Relaxed structures from a DFT study of these cases:
- tetrakis(dimethylamido)hafnium adsorbed on a full inhibitor layer of butylphosphonic acid (bound by BuPO3H2 + OH* → PC4H10O3* + H2O; 1.4 per nm²) on amorphous WO3 with 4.1 OH per nm² (a model of tungsten's native oxide)
- the reaction [C4H9O3P]H* + Hf(NMe2)4 → [C4H9O3P]Hf(NMe2)3* + HNMe2 (Hf(NMe2)4 = tetrakis(dimethylamido)hafnium) at a full inhibitor layer of butylphosphonic acid (bound by BuPO3H2 + OH* → PC4H10O3* + H2O; 1.4 per nm²) on amorphous WO3 with 4.1 OH per nm² (a model of tungsten's native oxide)
- the reaction O-H* + Hf(NMe2)4 → O-Hf(NMe2)3* + HNMe2 (Hf(NMe2)4 = tetrakis(dimethylamido)hafnium) at a full inhibitor layer of butylphosphonic acid (bound by BuPO3H2 + OH* → PC4H10O3* + H2O; 1.4 per nm²) on amorphous WO3 with 4.1 OH per nm² (a model of tungsten's native oxide)
- the reaction Hf(NMe2)4 → HfC8H24N4(H2)* (in which the surface's O-H bond parts, with what it took from the surface in brackets; Hf(NMe2)4 = tetrakis(dimethylamido)hafnium) at a full inhibitor layer of butylphosphonic acid (bound by BuPO3H2 + OH* → PC4H10O3* + H2O; 1.4 per nm²) on amorphous WO3 with 4.1 OH per nm² (a model of tungsten's native oxide)
- tetrakis(dimethylamido)hafnium adsorbed on a full inhibitor layer of butylphosphonic acid (bound by BuPO3H2 + OH* → PC4H10O3* + H2O; 1.4 per nm²), less one molecule per cell, on amorphous WO3 with 4.1 OH per nm² (a model of tungsten's native oxide)
- the reaction O-H* + Hf(NMe2)4 → O-Hf(NMe2)3* + HNMe2 (Hf(NMe2)4 = tetrakis(dimethylamido)hafnium) at a full inhibitor layer of butylphosphonic acid (bound by BuPO3H2 + OH* → PC4H10O3* + H2O; 1.4 per nm²), less one molecule per cell, on amorphous WO3 with 4.1 OH per nm² (a model of tungsten's native oxide)
- the reaction Hf(NMe2)4 → HfC8H24N4(H2)* (in which the surface's O-H bond parts, with what it took from the surface in brackets; Hf(NMe2)4 = tetrakis(dimethylamido)hafnium) at a full inhibitor layer of butylphosphonic acid (bound by BuPO3H2 + OH* → PC4H10O3* + H2O; 1.4 per nm²), less one molecule per cell, on amorphous WO3 with 4.1 OH per nm² (a model of tungsten's native oxide)
- the reaction [C4H9O3P]H* + Hf(NMe2)4 → [C4H9O3P]Hf(NMe2)3* + HNMe2 (Hf(NMe2)4 = tetrakis(dimethylamido)hafnium) at a full inhibitor layer of butylphosphonic acid (bound by BuPO3H2 + OH* → PC4H10O3* + H2O; 1.4 per nm²), less one molecule per cell, on amorphous WO3 with 4.1 OH per nm² (a model of tungsten's native oxide)

They can include metastable forms and reference structures, such as a clean host or a free molecule. Learned potentials proposed many of the starting structures, and made any amorphous part.

A slab (C12H39HfN4O77PW24), relaxed in r2SCAN+rVV10 with the first 41 atoms held:
158
Lattice="13 0 0 -6.5 11.2583 0 0 0 30" pbc="T T F"
O 9.265 6.312 6
O 4.03 7.802 6.834
O 5.083 1.396 6.901
O 6.802 7.093 6.995
W 8.525 6.497 7.505
O 9.619 2.319 7.848
W 5.19 7.299 7.954
O -4.59 11.031 8.09
O 8.461 4.839 8.161
O -3.351 7.589 8.39
W 5.209 1.922 8.495
O -0.436 8.037 8.541
O 4.078 3.421 8.591
O 6.772 2.964 8.651
O 0 2.267 8.779
O 4.562 5.848 8.786
O 1.914 5.646 9.039
W 8.707 3.062 9.056
O 5.324 8.605 9.173
O 6.236 0.538 9.312
O -2.498 9.727 9.434
O 3.776 1.086 9.534
O 7.17 6.813 9.628
W -1.751 8.041 9.59
W 3.143 4.679 9.686
W -3.952 10.958 9.659
O -5.116 9.355 10.006
O -2.032 6.262 10.066
O 8.383 1.628 10.191
O 9.856 3.882 10.182
O 2.038 3.284 10.321
W 0.402 2.379 10.408
O 1.269 0.734 10.642
W 6.707 8.163 10.662
O -0.513 4.042 10.75
W 7.045 0.512 11.014
O 11.819 1.503 11.228
O 2.555 7.682 11.188
O 1.342 10.29 11.179
O 3.686 5.254 11.291
O -0.996 8.367 11.286
O 5.67 9.825 11.297
W -1.92 4.958 11.405
O 5.265 7.298 11.641
O 5.379 0.176 11.753
O -3.499 10.35 11.784
O 9.225 5.724 11.997
O 7.72 7.889 12.238
W 5.095 11.23 12.189
W 3.573 7.024 12.366
O 7.258 1.671 12.529
O -1.014 6.095 12.451
O 3.239 1.637 12.615
O 0.644 2.69 12.738
O 10.57 3.699 12.727
O 3.439 10.987 12.691
W 3.892 0.104 12.934
W -0.721 8.152 13.201
W 8.766 6.791 13.347
O -2.725 7.721 13.323
O 1.02 8.75 13.296
O 2.322 6.063 13.518
O 3.594 8.459 13.563
O -1.37 9.7 13.685
O 6.074 11.214 13.653
O 4.627 5.843 14.109
O 7.254 5.904 14.086
O 5.289 0.925 14.259
W 6.794 1.866 14.336
O 7.939 0.022 14.441
W 0.778 3.139 14.421
O 2.634 3.533 14.371
O 6.107 3.469 14.388
W 2.353 9.749 14.38
O 8.664 2.882 14.453
O 9.724 5.446 14.542
O -3.709 10.864 14.538
W 10.22 3.697 14.572
O -0.79 4.049 14.606
O 10.951 1.789 14.757
O -0.559 7.299 14.825
O -4.609 8.139 15.016
W 3.019 5.261 15.098
O 3.958 10.467 15.333
O 0.5 1.671 15.379
W 6.05 5.478 15.448
H -0.893 6.605 15.438
W 11.779 0.434 15.62
W -4.581 9.781 15.682
O 1.804 9.001 15.823
O 1.26 4.607 15.858
O 6.738 10.356 16
O 7.103 1.767 16.239
O 4.387 4.64 16.161
O 2.718 6.688 16.199
H 2.154 7.503 16.175
H 0.524 5.115 16.316
O 6.053 6.933 16.323
H 3.061 1.904 16.443
O 10.375 3.777 16.518
H 7.635 1.051 16.602
H 7.2 3.506 16.622
O 7.101 4.483 16.627
O -0.873 5.626 16.943
H -0.523 8.732 17.085
O -3.747 9.811 17.211
O 11.574 0.921 17.26
H -0.902 10.451 17.254
H 1.792 1.112 17.403
H 8.809 6.046 17.381
C 2.669 1.76 17.464
P -1.707 4.536 17.544
H 5.161 2.483 17.576
H 2.314 2.742 17.812
C -0.531 9.57 17.798
H -1.045 2.498 17.956
H -2.959 7.147 17.994
H 0.518 9.766 18.074
O -0.789 3.423 18.177
N 3.666 1.209 18.34
C -3.642 6.341 18.28
C 4.761 2.133 18.534
H -5.846 10.926 18.535
C -2.822 5.15 18.786
H 6.717 5.552 18.871
H 7.915 7.767 18.935
N -1.353 9.288 18.958
H 5.57 1.667 19.103
H 4.431 3.027 19.088
H 9.537 4.312 19.076
H -0.809 7.255 19.072
Hf -2.891 10.599 19.238
C 8.381 6.861 19.329
H 6.439 9.515 19.32
C -5.97 10.428 19.499
H -2.226 5.426 19.662
C 7.296 5.873 19.738
C -0.864 8.155 19.701
H 0.152 8.327 20.091
N -4.695 10.14 20.117
H 6.418 11.091 20.129
H 7.71 4.98 20.214
H -4.05 7.176 20.212
H 6.609 6.329 20.453
H -1.516 7.943 20.554
N 4.4 0.064 21.024
H -0.223 10.401 21.019
H 2.672 1.217 21.333
H 7.525 8.648 21.396
C -4.868 9.565 21.429
H 6.274 0.804 21.644
C -0.796 11.12 21.602
C 3.655 1.051 21.776
H 4.186 2.016 21.805
H -3.901 9.323 21.876
H -5.382 10.266 22.107
H -0.865 10.755 22.639
H 3.511 0.735 22.821

A slab (C12H39HfN4O77PW24), relaxed in r2SCAN+rVV10 with the first 41 atoms held:
158
Lattice="13 0 0 -6.5 11.2583 0 0 0 30" pbc="T T F"
O 9.265 6.312 6
O 4.03 7.802 6.834
O 5.083 1.396 6.901
O 6.802 7.093 6.995
W 8.525 6.497 7.505
O 9.619 2.319 7.848
W 5.19 7.299 7.954
O -4.59 11.031 8.09
O 8.461 4.839 8.161
O -3.351 7.589 8.39
W 5.209 1.922 8.495
O -0.436 8.037 8.541
O 4.078 3.421 8.591
O 6.772 2.964 8.651
O 0 2.267 8.779
O 4.562 5.848 8.786
O 1.914 5.646 9.039
W 8.707 3.062 9.056
O 5.324 8.605 9.173
O 6.236 0.538 9.312
O -2.498 9.727 9.434
O 3.776 1.086 9.534
O 7.17 6.813 9.628
W -1.751 8.041 9.59
W 3.143 4.679 9.686
W -3.952 10.958 9.659
O -5.116 9.355 10.006
O -2.032 6.262 10.066
O 8.383 1.628 10.191
O 9.856 3.882 10.182
O 2.038 3.284 10.321
W 0.402 2.379 10.408
O 1.269 0.734 10.642
W 6.707 8.163 10.662
O -0.513 4.042 10.75
W 7.045 0.512 11.014
O 11.819 1.503 11.228
O 2.555 7.682 11.188
O 1.342 10.29 11.179
O 3.686 5.254 11.291
O -0.996 8.367 11.286
O 5.678 9.829 11.307
W -1.922 4.959 11.406
O 5.263 7.303 11.643
O 5.379 0.174 11.752
O -3.498 10.35 11.783
O 9.233 5.717 11.99
O 7.726 7.876 12.221
W 5.103 11.234 12.2
W 3.573 7.028 12.368
O 7.263 1.678 12.522
O -1.013 6.097 12.451
O 3.238 1.632 12.63
O 10.578 3.7 12.734
O 3.447 10.986 12.697
O 0.635 2.668 12.762
W 3.892 0.097 12.939
W -0.723 8.147 13.203
W 8.763 6.781 13.342
O -2.726 7.71 13.334
O 1.015 8.754 13.301
O 2.308 6.069 13.516
O 3.586 8.459 13.571
O -1.377 9.693 13.685
O 6.08 11.217 13.668
O 4.613 5.847 14.098
O 7.248 5.881 14.063
O 5.308 0.917 14.238
W 6.803 1.874 14.33
O 7.946 0.032 14.436
W 0.776 3.128 14.442
O 2.624 3.544 14.368
O 6.095 3.467 14.385
W 2.348 9.753 14.387
O 8.669 2.876 14.453
O 9.719 5.442 14.545
O -3.708 10.849 14.543
W 10.225 3.695 14.575
O -0.786 4.049 14.62
O 10.966 1.793 14.759
O -0.555 7.297 14.828
O -4.681 8.143 14.944
W 3 5.275 15.097
O 3.953 10.472 15.341
O 0.524 1.667 15.426
W 6.042 5.484 15.431
H -0.89 6.602 15.437
W 11.776 0.435 15.638
W -4.617 9.761 15.658
O 1.779 9.021 15.832
O 1.261 4.602 15.879
O 6.715 10.353 16.026
H 3.383 1.822 16.059
O 7.095 1.775 16.239
O 4.375 4.668 16.158
O 2.695 6.707 16.189
H 2.122 7.516 16.173
H 0.52 5.102 16.342
O 6.06 6.948 16.291
O 10.364 3.784 16.524
H 4.578 0.643 16.619
H 7.66 1.083 16.598
H 7.173 3.513 16.62
O 7.083 4.491 16.621
C 3.974 1.499 16.93
O -0.868 5.613 16.961
H -1.093 9.871 17.072
H 4.661 2.325 17.163
O -3.775 9.68 17.174
O 11.543 0.934 17.27
H 8.805 6.099 17.356
P -1.733 4.546 17.56
H -0.717 8.22 17.573
H 1.663 2.628 17.721
C -0.743 9.266 17.915
H -1.096 2.503 17.988
H -2.96 7.189 17.986
N 3.15 1.167 18.058
H 0.297 9.56 18.122
O -0.855 3.425 18.237
C -3.654 6.389 18.261
C 2.35 2.281 18.506
H -5.925 11.198 18.576
H 2.981 3.14 18.784
C -2.854 5.192 18.779
H 6.718 5.579 18.848
H 7.888 7.817 18.89
H 9.492 4.364 19.071
N -1.589 9.436 19.079
H 6.221 9.783 19.188
Hf -3.192 10.696 19.187
C 8.36 6.919 19.298
H 1.749 2.012 19.379
C 6.858 10.63 19.487
H -2.261 5.465 19.659
C 7.28 5.928 19.715
H -1.125 7.554 19.926
H 12.758 0.024 20.141
N -4.919 10.193 20.13
H 7.697 5.053 20.22
H -4.076 7.25 20.178
C -1.134 8.625 20.183
H 6.064 0.23 20.254
H 6.576 6.392 20.408
H -0.108 8.888 20.488
N 4.074 0.425 20.876
C 5.478 0.729 21.026
H 5.666 1.813 20.961
H -1.779 8.76 21.057
H 7.22 8.621 21.25
C -5.167 9.524 21.381
H 2.233 0.88 21.76
H 3.422 2.199 21.82
C 3.293 1.106 21.878
H -4.227 9.228 21.853
H 5.856 0.404 22.009
H -5.704 10.177 22.088
H 3.6 0.811 22.895

A slab (C12H39HfN4O77PW24), relaxed in r2SCAN+rVV10 with the first 41 atoms held:
158
Lattice="13 0 0 -6.5 11.2583 0 0 0 30" pbc="T T F"
O 9.265 6.312 6
O 4.03 7.802 6.834
O 5.083 1.396 6.901
O 6.802 7.093 6.995
W 8.525 6.497 7.505
O 9.619 2.319 7.848
W 5.19 7.299 7.954
O -4.59 11.031 8.09
O 8.461 4.839 8.161
O -3.351 7.589 8.39
W 5.209 1.922 8.495
O -0.436 8.037 8.541
O 4.078 3.421 8.591
O 6.772 2.964 8.651
O 0 2.267 8.779
O 4.562 5.848 8.786
O 1.914 5.646 9.039
W 8.707 3.062 9.056
O 5.324 8.605 9.173
O 6.236 0.538 9.312
O -2.498 9.727 9.434
O 3.776 1.086 9.534
O 7.17 6.813 9.628
W -1.751 8.041 9.59
W 3.143 4.679 9.686
W -3.952 10.958 9.659
O -5.116 9.355 10.006
O -2.032 6.262 10.066
O 8.383 1.628 10.191
O 9.856 3.882 10.182
O 2.038 3.284 10.321
W 0.402 2.379 10.408
O 1.269 0.734 10.642
W 6.707 8.163 10.662
O -0.513 4.042 10.75
W 7.045 0.512 11.014
O 11.819 1.503 11.228
O 2.555 7.682 11.188
O 1.342 10.29 11.179
O 3.686 5.254 11.291
O -0.996 8.367 11.286
O 5.687 9.83 11.333
W -1.924 4.973 11.414
O 5.254 7.303 11.63
O 5.4 0.159 11.767
O -3.497 10.385 11.778
O 9.222 5.705 11.976
O 7.708 7.872 12.207
W 5.092 11.239 12.205
O -1.025 6.095 12.446
W 3.572 7.047 12.38
O 7.286 1.659 12.542
O 3.298 1.672 12.593
O 3.432 11.001 12.685
O 0.629 2.611 12.796
O 10.594 3.718 12.767
W 3.896 0.121 12.943
O -2.755 7.758 13.227
W 8.766 6.785 13.326
W -0.783 8.185 13.287
O 1.012 8.841 13.313
O 2.306 6.066 13.516
O 3.593 8.472 13.565
O 12.534 0.005 13.696
O -1.428 9.743 13.784
O 7.248 5.881 14.03
O 4.61 5.846 14.079
O 5.31 0.958 14.263
W 6.816 1.884 14.351
O 2.618 3.534 14.351
O 6.13 3.494 14.359
W 2.29 9.76 14.352
O 7.98 0.086 14.496
O 8.697 2.94 14.495
W 0.775 3.103 14.469
O 9.741 5.506 14.522
O -3.76 10.945 14.502
W 10.252 3.747 14.617
O -0.739 4.087 14.624
O -0.648 7.314 14.787
O 10.955 1.848 14.912
O -4.681 8.162 14.878
W 3.008 5.256 15.082
O 3.996 10.472 15.271
W 6.055 5.494 15.405
O 0.485 1.673 15.496
W -4.609 9.787 15.605
W 11.755 0.416 15.677
O 1.826 9.034 15.841
O 1.326 4.52 15.961
O 4.394 4.669 16.139
H -0.968 6.389 16.084
H 2.133 7.526 16.107
O 6.732 10.398 16.074
O 2.666 6.686 16.171
O 6.082 6.972 16.242
O 7.093 1.869 16.261
H 0.645 5.076 16.407
O 10.432 3.986 16.533
H 7.145 3.537 16.572
O 7.095 4.526 16.613
H 7.763 1.35 16.733
O -0.812 5.84 16.909
O -3.692 9.662 17.035
H 4.248 8.501 17.123
H -3.624 6.574 17.209
O 11.361 0.708 17.367
P -1.928 4.954 17.607
H 5.576 9.355 17.911
C -3.255 6.048 18.095
C 4.639 8.827 18.092
H 8.928 5.393 18.414
H 1.957 8.508 18.428
H 8.089 3.274 18.469
H 6.406 1.345 18.603
H 0.417 0.346 18.656
O -1.315 4.189 18.712
H 7.401 7.392 18.699
H 4.876 7.92 18.664
H -2.466 7.935 18.784
N 3.696 9.657 18.809
H 0.551 10.978 18.847
N 8.485 1.25 18.98
H -0.805 2.372 19.072
H -4.897 8.957 19.096
C 7.132 0.756 19.176
C 8.592 2.677 19.238
H 9.644 3.003 19.241
C -2.843 7.009 19.223
Hf 10.277 0.345 19.291
C 2.554 8.884 19.268
C 7.812 7.991 19.515
C 0.359 0.776 19.656
H 1.269 1.354 19.843
N -0.843 1.624 19.775
H -2.023 6.567 19.797
H 2.884 8.017 19.858
H 1.906 9.488 19.907
H 6.839 0.809 20.236
H 8.152 2.957 20.207
C -3.998 7.31 20.177
H 7.005 8.158 20.233
H -6.195 11.227 20.389
H 8.677 6.369 20.638
H -3.623 7.936 20.993
C -0.861 2.313 21.078
H 11.24 2.923 21.156
H 0.009 2.969 21.173
H 4.75 9.489 21.272
N 3.579 11.231 21.305
H 8.825 1.603 21.748
H -0.859 1.573 21.877
C 4.254 10.148 21.989
C 9.346 0.785 22.249
H 3.546 9.539 22.572
H 5.013 10.513 22.701
H 8.592 0.191 22.788
H 10.002 1.231 23.016

A slab (C12H39HfN4O77PW24), relaxed in r2SCAN+rVV10 with the first 41 atoms held:
158
Lattice="13 0 0 -6.5 11.2583 0 0 0 30" pbc="T T F"
O 9.265 6.312 6
O 4.03 7.802 6.834
O 5.083 1.396 6.901
O 6.802 7.093 6.995
W 8.525 6.497 7.505
O 9.619 2.319 7.848
W 5.19 7.299 7.954
O -4.59 11.031 8.09
O 8.461 4.839 8.161
O -3.351 7.589 8.39
W 5.209 1.922 8.495
O -0.436 8.037 8.541
O 4.078 3.421 8.591
O 6.772 2.964 8.651
O 0 2.267 8.779
O 4.562 5.848 8.786
O 1.914 5.646 9.039
W 8.707 3.062 9.056
O 5.324 8.605 9.173
O 6.236 0.538 9.312
O -2.498 9.727 9.434
O 3.776 1.086 9.534
O 7.17 6.813 9.628
W -1.751 8.041 9.59
W 3.143 4.679 9.686
W -3.952 10.958 9.659
O -5.116 9.355 10.006
O -2.032 6.262 10.066
O 8.383 1.628 10.191
O 9.856 3.882 10.182
O 2.038 3.284 10.321
W 0.402 2.379 10.408
O 1.269 0.734 10.642
W 6.707 8.163 10.662
O -0.513 4.042 10.75
W 7.045 0.512 11.014
O 11.819 1.503 11.228
O 2.555 7.682 11.188
O 1.342 10.29 11.179
O 3.686 5.254 11.291
O -0.996 8.367 11.286
O 5.666 9.827 11.29
W -1.932 4.969 11.424
O 5.28 7.291 11.637
O 5.389 0.207 11.763
O -3.464 10.328 11.777
O 9.299 5.782 12.045
O 7.766 7.879 12.187
W 5.106 11.228 12.194
O -0.976 6.098 12.432
W 3.581 7.043 12.373
O 7.329 1.675 12.521
O 0.632 2.705 12.714
O 3.45 10.987 12.701
O 3.164 1.543 12.757
O 10.591 3.72 12.758
W 3.89 0.027 13.004
W -0.649 8.136 13.183
O 1.091 8.738 13.276
W 8.793 6.88 13.396
O -2.64 7.724 13.404
O 2.339 6.091 13.52
O 3.651 8.479 13.546
O 6.096 11.191 13.649
O -1.247 9.697 13.671
O 4.646 5.853 14.1
O 7.304 5.922 14.092
O 5.355 0.939 14.2
W 6.837 1.896 14.315
O 6.14 3.496 14.343
O 2.641 3.569 14.309
W 0.797 3.15 14.396
W 2.386 9.765 14.365
O 7.971 0.032 14.456
O 8.705 2.9 14.503
W 10.252 3.735 14.617
O -0.753 4.083 14.619
O 9.748 5.469 14.586
O -3.509 10.688 14.618
O 11 1.803 14.746
O -0.427 7.252 14.798
O -4.71 8.306 14.785
W 3.042 5.265 15.098
O 0.547 1.663 15.334
H -0.848 6.552 15.332
O 3.994 10.468 15.318
W 6.078 5.494 15.429
W 11.805 0.436 15.607
O 1.849 9.002 15.806
H 3.325 1.726 15.898
O 1.315 4.57 15.887
W -4.557 9.774 15.863
O 4.408 4.633 16.141
O 6.754 10.367 16.065
O 7.058 1.796 16.24
O 2.732 6.69 16.198
H 2.174 7.511 16.161
O 6.067 6.95 16.3
H 4.602 0.619 16.393
H 0.596 5.077 16.371
H 7.605 1.104 16.626
H 7.159 3.509 16.626
O 10.444 3.767 16.555
O 7.096 4.491 16.624
C 3.703 1.13 16.734
H -1.205 9.638 16.794
O -0.803 5.59 17.045
H -0.447 8.084 17.139
N 2.709 0.165 17.214
O 11.565 0.911 17.248
O -4.04 8.891 17.299
H 1.26 1.711 17.402
H 3.985 1.809 17.545
P -1.583 4.441 17.597
C -0.652 9.073 17.562
H 8.852 5.731 17.71
H 0.315 9.581 17.697
H -0.945 2.384 17.899
C 1.683 0.898 17.99
O -0.603 3.298 18.062
H 0.866 0.243 18.294
H -3.031 6.893 18.412
C 9.396 5.988 18.624
N -1.398 8.984 18.796
H 2.131 1.348 18.882
Hf -3.047 10.132 18.89
H 6.248 0.125 18.995
C -2.63 4.863 18.97
H 6.914 4.795 19.149
H 6.909 9.492 19.126
H 5.834 1.832 19.243
H 9.85 3.941 19.249
H 7.795 7.128 19.42
H -0.466 7.212 19.442
C 5.753 0.821 19.676
C 8.388 6.268 19.734
H -1.981 5.138 19.808
C -0.706 8.222 19.805
N 4.375 0.435 19.896
C 7.455 5.104 20.046
H 0.244 8.697 20.094
C 7.188 9.559 20.181
N -4.375 9.653 20.342
H 3.721 2.382 20.438
H 7.992 4.233 20.432
H 6.324 0.832 20.618
H 8.923 6.577 20.641
H 6.669 10.427 20.619
H -1.321 8.124 20.702
H 6.791 8.661 20.673
C 3.746 1.349 20.825
H 6.72 5.386 20.802
H 2.72 1.044 21.039
C -3.985 9.516 21.73
H 4.291 1.385 21.781
H -2.908 9.663 21.845
H -4.241 8.522 22.124
H -4.488 10.26 22.367

A slab (C4H15O77PW24), relaxed in r2SCAN+rVV10 with the first 41 atoms held:
121
Lattice="13 0 0 -6.5 11.2583 0 0 0 27.5" pbc="T T F"
O 9.265 6.312 6
O 4.03 7.802 6.834
O 5.083 1.396 6.901
O 6.802 7.093 6.995
W 8.525 6.497 7.505
O 9.619 2.319 7.848
W 5.19 7.299 7.954
O -4.59 11.031 8.09
O 8.461 4.839 8.161
O -3.351 7.589 8.39
W 5.209 1.922 8.495
O -0.436 8.037 8.541
O 4.078 3.421 8.591
O 6.772 2.964 8.651
O 0 2.267 8.779
O 4.562 5.848 8.786
O 1.914 5.646 9.039
W 8.707 3.062 9.056
O 5.324 8.605 9.173
O 6.236 0.538 9.312
O -2.498 9.727 9.434
O 3.776 1.086 9.534
O 7.17 6.813 9.628
W -1.751 8.041 9.59
W 3.143 4.679 9.686
W -3.952 10.958 9.659
O -5.116 9.355 10.006
O -2.032 6.262 10.066
O 8.383 1.628 10.191
O 9.856 3.882 10.182
O 2.038 3.284 10.321
W 0.402 2.379 10.407
O 1.269 0.734 10.642
W 6.707 8.163 10.662
O -0.513 4.042 10.75
W 7.045 0.512 11.014
O 11.819 1.503 11.228
O 2.555 7.682 11.188
O 1.342 10.29 11.179
O 3.686 5.254 11.291
O -0.996 8.367 11.286
O 5.676 9.832 11.313
W -1.927 4.965 11.417
O 5.261 7.305 11.639
O 5.386 0.173 11.745
O -3.494 10.374 11.763
O 9.242 5.724 11.98
O 7.736 7.866 12.196
W 5.1 11.234 12.211
O -1.008 6.093 12.447
W 3.57 7.045 12.382
O 7.271 1.663 12.529
O 3.258 1.674 12.558
O 10.573 3.7 12.73
O 3.445 10.988 12.718
O 0.643 2.663 12.755
W 3.877 0.138 12.926
W -0.717 8.175 13.214
W 8.773 6.784 13.348
O -2.713 7.708 13.322
O 1.02 8.788 13.307
O 2.311 6.064 13.501
O 3.588 8.471 13.573
O -1.388 9.713 13.676
O 6.079 11.218 13.67
O 7.248 5.883 14.043
O 4.614 5.849 14.083
O 5.284 0.943 14.223
W 6.789 1.884 14.335
W 0.778 3.132 14.437
O 2.631 3.535 14.365
O 6.107 3.487 14.356
W 2.355 9.78 14.404
O 7.939 0.05 14.468
O 8.67 2.874 14.47
O 9.713 5.439 14.521
O -3.741 10.923 14.485
W 10.229 3.686 14.585
O -0.784 4.055 14.605
O 10.975 1.808 14.77
O -0.556 7.324 14.826
O -4.711 8.163 14.864
W 3.013 5.265 15.088
O 0.515 1.681 15.429
W 6.049 5.497 15.418
O 3.958 10.49 15.354
H -0.864 6.659 15.495
W -4.628 9.788 15.595
W 11.786 0.448 15.679
O 1.793 9.027 15.838
O 1.264 4.612 15.858
O 4.39 4.66 16.14
O 6.714 10.395 16.071
O 7.031 1.808 16.245
O 2.714 6.706 16.166
H 2.14 7.515 16.174
H 0.525 5.126 16.306
O 6.055 6.972 16.257
O 10.364 3.838 16.523
H 7.51 1.077 16.649
H 7.153 3.54 16.638
O 7.091 4.521 16.614
O -0.863 5.679 16.893
O -3.712 9.65 17.018
O 11.513 0.976 17.289
H 8.807 6.237 17.322
P -1.731 4.637 17.533
H -2.892 7.302 17.844
H -1.1 2.608 18.017
O -0.85 3.533 18.229
C -3.606 6.551 18.19
C -2.832 5.346 18.738
H 6.74 5.926 18.843
H 8.038 8.082 18.795
H 9.499 4.547 19.071
C 8.466 7.175 19.23
H -2.214 5.635 19.595
C 7.34 6.26 19.692
H -3.938 7.503 20.09
H 7.716 5.372 20.206
H 6.679 6.778 20.387

A slab (C4H15O77PW24), relaxed in r2SCAN+rVV10 with the first 41 atoms held:
121
Lattice="13 0 0 -6.5 11.2583 0 0 0 27.5" pbc="T T F"
O 9.265 6.312 6
O 4.03 7.802 6.834
O 5.083 1.396 6.901
O 6.802 7.093 6.995
W 8.525 6.497 7.505
O 9.619 2.319 7.848
W 5.19 7.299 7.954
O -4.59 11.031 8.09
O 8.461 4.839 8.161
O -3.351 7.589 8.39
W 5.209 1.922 8.495
O -0.436 8.037 8.541
O 4.078 3.421 8.591
O 6.772 2.964 8.651
O 0 2.267 8.779
O 4.562 5.848 8.786
O 1.914 5.646 9.039
W 8.707 3.062 9.056
O 5.324 8.605 9.173
O 6.236 0.538 9.312
O -2.498 9.727 9.434
O 3.776 1.086 9.534
O 7.17 6.813 9.628
W -1.751 8.041 9.59
W 3.143 4.679 9.686
W -3.952 10.958 9.659
O -5.116 9.355 10.006
O -2.032 6.262 10.066
O 8.383 1.628 10.191
O 9.856 3.882 10.182
O 2.038 3.284 10.321
W 0.402 2.379 10.407
O 1.269 0.734 10.642
W 6.707 8.163 10.662
O -0.513 4.042 10.75
W 7.045 0.512 11.014
O 11.819 1.503 11.228
O 2.555 7.682 11.188
O 1.342 10.29 11.179
O 3.686 5.254 11.291
O -0.996 8.367 11.286
O 5.677 9.834 11.31
W -1.925 4.966 11.414
O 5.26 7.308 11.642
O 5.385 0.169 11.745
O -3.496 10.372 11.764
O 9.242 5.722 11.981
O 7.74 7.86 12.192
W 5.107 11.233 12.215
O -1.009 6.095 12.446
W 3.569 7.045 12.382
O 7.26 1.667 12.527
O 3.259 1.669 12.566
O 10.572 3.692 12.714
O 3.451 10.983 12.721
O 0.648 2.661 12.752
W 3.878 0.132 12.929
W -0.713 8.173 13.213
W 8.771 6.779 13.349
O -2.715 7.699 13.339
O 1.019 8.786 13.31
O 2.308 6.064 13.503
O 3.583 8.469 13.576
O -1.391 9.708 13.675
O 6.091 11.202 13.671
O 7.243 5.882 14.044
O 4.609 5.849 14.085
O 5.282 0.941 14.227
W 6.784 1.885 14.338
W 0.775 3.135 14.432
O 2.627 3.54 14.373
O 6.105 3.489 14.372
W 2.359 9.785 14.41
O 7.937 0.05 14.464
O 8.667 2.857 14.451
O 9.706 5.421 14.524
O -3.738 10.915 14.492
W 10.227 3.668 14.566
O -0.785 4.06 14.59
O 10.986 1.794 14.732
O -0.547 7.318 14.825
O 8.267 8.167 14.852
W 3.008 5.271 15.092
O 0.515 1.686 15.426
W 6.045 5.508 15.425
O 3.958 10.493 15.358
H -0.887 6.663 15.486
W -4.632 9.782 15.597
W 11.79 0.454 15.679
O 1.788 9.033 15.843
O 1.253 4.615 15.865
O 4.387 4.671 16.147
O 6.718 10.407 16.088
O 7.04 1.811 16.246
O 2.704 6.712 16.168
O 6.043 6.991 16.247
H 2.129 7.519 16.176
H 0.516 5.129 16.305
O 10.374 3.773 16.498
H 7.524 1.079 16.642
H 7.167 3.569 16.646
O 7.099 4.548 16.629
O -0.928 5.685 16.89
O -3.709 9.613 17.013
O 11.504 1.009 17.274
P -1.842 4.68 17.518
H 9.215 5.924 17.802
H -1.202 2.711 18.152
O -1.031 3.644 18.389
C -3.106 5.44 18.511
H 9.324 4.631 18.981
H -2.136 7.286 19.026
H 7.621 6.943 19.086
H -4.473 8.455 19.153
C -2.585 6.436 19.548
C 8.158 7.621 19.753
H -1.792 5.971 20.141
C -3.697 6.923 20.477
H 7.43 8.014 20.465
H 8.918 6.071 21.049
H -3.256 7.607 21.207
